formula	symmetry	system	functional	remark	ΔE_sub [eV]
FeSeO3F	P21/c	N substituting for O (site 1 of 3), 1 in 24	PBEsol	not the ground state	3.49
ordered ScAs0.5Sb0.5	#194	Bi_Sb defect, 1 in 8	LDA	doubtful: it includes the strain energy of another functional's geometry	0.45
V2Ir3Al	P4/mmm	Ge substituting for Al, 1 in 4	rev-vdW-DF2	doubtful: it includes the strain energy of another functional's geometry	1.87
Hg5Zn2Se2Te5	#8	In_Hg defect (site 5 of 5), 1 in 15	PBEsol+D3(BJ)	doubtful: it includes the strain energy of another functional's geometry	0.11